Simulation summary

We ran PBEsol on the (11-20) face of Gadox (gadolinium oxysulphide) (7.6 Å film) and found that its magnetization M is 2.80 Bohr magnetons per atom.
We ran PBEsol on the cadmium gallium bismuth sulfide CdGa4Bi4S (space group R3m, No. 160) and found that its volume per atom is 30.3 A^3/atom.
We ran LDA on Cr_Al in B8 aluminium arsenide (1 in 18) (remark: doubtful: it includes the strain energy of another functional's geometry) and found that its energy of substitution is 0.89 eV.
We ran PBEsol on Zr_Nb (site 6 of 6) in intermetallic Nb14PtSn (space group Cmmm, No. 65) (3.57% Zr) and found that its N(E) within ~0.4 eV of EF is 0.997 states/eV per atom.
We ran HSE06 on the (110) surface of IrRhIn2 (space group Fm-3m) (6.8 Å film) (remark: doubtful) and found that its N(E) within ~0.2 eV of EF is 0.403 states/eV per atom.
When V_Ti^{0} (next to 4 Co, 4 Ru, 1 Ta and 5 Ti) in intermetallic Ti3Ta2Ru4Co (space group P4mm, No. 99) (40-atom cell) is calculated with r2SCAN, the N(E) within ~0.4 eV of EF is 0.707 states/eV per atom.
When intermetallic MnCo4In3 (space group C2/m, No. 12) is calculated with HSE06, the theoretical band-gap energy is 0.00 eV.
We ran HSE06 on a neutral Rh vacancy in SrRhIrGe2 (space group I-4m2) (25-atom cell, from the pure elements) (remark: doubtful: it includes the strain energy of another functional's geometry) and found that its formation energy is 2.15 eV.
When Sc4PAsBi2 (space group P2/m, No. 10) is calculated with vdW-DF3-opt1, the N(E) within ~0.4 eV of EF is 0.331 states/eV per atom.
We ran r2SCAN on Sb_i^{0} in AlGa3As2Sb2 (space group Pm, No. 6) (32-atom cell, from the pure elements) (remark: doubtful) and found that its formation energy is 3.11 eV.
When intermetallic Rh3Al (space group I4/mmm, No. 139) is calculated with HSE06, the N(E) within ~0.4 eV of EF is 0.455 states/eV per atom.
When the (001) surface of MnGa12 (space group Im-3) (3.7 Å film) is calculated with r2SCAN, the magnetization M is 0.32 Bohr magnetons per atom.
When V_Al^{0} (site 1 of 2) in zinc aluminum tin oxide ZnAl2SnO6 (space group R3, No. 146) (40-atom cell, from the pure elements) is calculated with PBEsol, the formation energy is 11.56 eV.
We ran PET-OMat-S (machine-learned potential) on V_In^{0} (site 3 of 3) in intermetallic SrPd6In6 (space group C2/m, No. 12) (26-atom cell, from the pure elements) and found that its formation energy is 1.48 eV.
When Al_Zn in intermetallic RuRhZnSn (space group F-43m, No. 216) (1 in 8) is calculated with HSE06, the energy of substitution is -1.44 eV.
We ran r2SCAN on the niobium cobalt germanide Nb3Co4Ge4 (space group Immm, No. 71) and found that its ΔHf is -0.30 eV/atom.
We ran AM05 on a neutral Cu interstitial in Mg4NiCu2 (space group R-3m) (28-atom cell) and found that its N(E) within ~0.4 eV of EF is 0.381 states/eV per atom.
We ran HSE06 on the (100) face of zirconium tungsten silicide Zr2WSi2 (space group P4/mbm, No. 127) (10.0 Å film) (remark: doubtful: it includes the strain energy of another functional's geometry) and found that its γ_surf is 2.83 J/m2.
We ran LDA on Al_In in InZr2N MAX phase (1 in 8) and found that its N(E) within ~0.4 eV of EF is 0.396 states/eV per atom.
When Ru_Ni^{0} in intermetallic RuPt2NiAl4 (space group I4/mmm, No. 139) (32-atom cell, from the pure elements) is calculated with PBEsol, the formation energy is -0.47 eV.
We ran r2SCAN on the (100) face of intermetallic FeIrPt6 (space group I4/mmm, No. 139) (7.7 Å film) and found that its γ_surf is 2.31 J/m2.
When Cl_O in a sheet of tellurium(VI) oxide (1 in 24) is calculated with HLE17 (remark: doubtful), the E_vac − EF is 8.63 eV.
We ran PBEsol on the (10-10) face of lanthanum iridium tin germanide La3IrSn3Ge2 (space group P-62m, No. 189) (19.8 Å film) (remark: doubtful: the cells may differ in a second way, such as a distortion that only some of them made, so their differences needn't come from the stated change) and found that its E_vac − EF is 2.76 eV.
When a (001)-oriented slab of gold bismuth oxide AuBiO2 (about 12 Å thick (on the ordered crystal's own axes), with Y for the outermost Bi) is calculated with r2SCAN, the E_vac − E_CBM is 2.45 eV.